DFT results

crystal; theory; remark; thermochemical threshold energy at 0 K [eV]
formation of the GaHBr⁺/H⁻ ion pair in electron collisions with free GaH2Br molecules; CCSD(T)//ωB97X-D3(BJ); not checked against measurements; 9.99
gas-phase ion-pair formation e⁻ + Sn(allyl)2 → Sn(allyl)⁺ + allyl⁻ + e⁻; PBE0-D3(BJ)//ωB97X-D3(BJ); not checked against measurements; 7.71
gas-phase ion-pair formation e⁻ + SiCl(NMe2)3 → SiCl(NMe2)2⁺ + NMe2⁻ + e⁻; PBE0-D3(BJ)//ωB97X-D3(BJ); not checked against measurements; 9.45
gas-phase electron-impact dissociative ionization e + TiF4(C2H4) → TiF3(C2H4)⁺ + F + 2e; r2SCAN-D4//ωB97X-D3(BJ); not checked against measurements; 13.10
gas-phase dissociative ionization e⁻ + InMe2(OSiH3) → InMe(OSiH3) + CH3⁺ + 2 e⁻; ωB97M-V//ωB97X-D3(BJ); not checked against measurements; 12.42
SF + O⁺ + 2e⁻ channel in the electron ionization of gas-phase SOF; PBE0-D3(BJ)//ωB97X-D3(BJ); not checked against measurements; 19.22
gas-phase dissociative electron attachment e⁻ + Si(vinyl)F → Si(vinyl) + F⁻; CCSD(T)//ωB97X-D3(BJ); not checked against measurements; 2.95
gas-phase electron-impact dissociative ionization Ti(NH2)3 + e⁻ → NH2⁺ + Ti(NH2)2 + 2e⁻; CCSD(T)//ωB97X-D3(BJ); not checked against measurements; 15.38